First-principles data

PtBaGe (space group P-6m2) by TPSS → ΔHf -0.74 eV/atom
ScZrPt4 (space group F-43m) by r2SCAN meta-GGA (remark: doubtful: it includes the strain energy of another functional's geometry) → ΔHf -0.94 eV/atom
SnIn2Au3 (space group C2/m) by DFT (PBE) (remark: doubtful: it relaxed to a cell whose proportions differ from the given one's by over 8%) → ΔHf -0.06 eV/atom
In4CuNi (space group I422) by DFT (PBEsol) → ΔHf -0.09 eV/atom
Hg4SeTe3 (space group I-42m) by PBE+D3 (remark: doubtful: it includes the strain energy of another functional's geometry) → ΔHf -0.11 eV/atom
In2Ga2Sr (space group Imm2) by DFT (PBE) → ΔHf -0.31 eV/atom
BiPbZn2 (space group Pm) by PET-OMat-S (machine-learned potential) (remark: doubtful) → ΔHf 0.12 eV/atom
TiMoTe4 (space group P-3m1) by DFT (PBE) (remark: doubtful: it includes the strain energy of another functional's geometry) → ΔHf -0.34 eV/atom
Hg4Mg2S3Se3 (space group P3m1) by PET-MAD-S 1.6 (machine-learned potential) → ΔHf -0.65 eV/atom
orthorhombic tridymite (SiO2) (space group C222_1) by DFT (PBE) → ΔHf -2.78 eV/atom [lab value: SiO2 (alpha quartz, P3121): formation enthalpy -910.94 kJ/mol]
InScN2 (space group R-3m) by r2SCAN meta-GGA (remark: doubtful: it includes the strain energy of another functional's geometry) → ΔHf -1.05 eV/atom
VPt7Si5Ge3 (space group Pm) by PET-OMat-S (machine-learned potential) → ΔHf -0.54 eV/atom